Computed values

reaction Rh(C2H4)2(Cp)* → Rh(C2H4)(Cp)* + C2H4* on Rh(211) precovered with 11.2 H per nm², surface cell area 1.78 nm²
functional: harmonic transition-state theory on r2SCAN+rVV10//rev-vdW-DF2
remark: the same calculation in rev-vdW-DF2 missed its lab check on clean surfaces' barriers; an adsorbate's ring lies on the surface, and has nearly left its metal; an adsorbed state may be short-lived; the slab's lower magnetic state isn't used; may be too fast, as any rise to the separated fragments isn't counted; further bonds break past the saddle
200 °C forward rate constant, log10(k/s⁻¹): 12.7
300 °C forward rate constant, log10(k/s⁻¹): 12.8
400 °C forward rate constant, log10(k/s⁻¹): 12.8

the reaction Ru(cymene)(chd)* → Ru(cyclo[CH2CHCHCHCHCH])(cymene)* + H* on Ru(10-15) precovered with 5.9 NH per nm², 1.69 nm² cell, chd: 1,3-cyclohexadiene, cymene: p-cymene
functional: harmonic transition-state theory on rev-vdW-DF2
remark: this method missed its lab check on clean surfaces' barriers; the layer rearranges into a higher form than its reference, and a lower one may exist; an adsorbate's ring lies on the surface, and has nearly left its metal; an adsorbed state may be short-lived; the search may have missed a lower arrangement of the layer; may be too fast, as any rise to the separated fragments isn't counted
200 °C forward rate constant, log10(k/s⁻¹): 11.3
300 °C forward rate constant, log10(k/s⁻¹): 11.6
400 °C forward rate constant, log10(k/s⁻¹): 11.9